zinc-blende MgSe (F-43m) was studied in HSE06@PBE, where its calculated band-gap energy equals 3.56 eV. Experiment gives it a band gap of 4.0 eV (zincblende).
Within DFT (PBE), a (110) slab of tetragonal Ni2HgSi (No. 123) (12.1 Å film) is found to have a calculated band-gap energy of 0.00 eV.